DFT results

GGA-PBE predicts that an antimony atom occupying a tin lattice site (Sb<sub>Sn</sub>) in Cd<sub>3</sub>SnTe<sub>4</sub> in P4/mmm, no. 123 (on 1 of 4 sublattice sites) (remark: doubtful) has a density of electronic states g(E) within roughly 0.4 eV on either side of the Fermi level of 0.216 states/eV per atom.
LDA gives In12Te15Se in R3m a density of electronic states g(E) within roughly 0.4 eV on either side of the Fermi level of 0.272 states/eV per atom.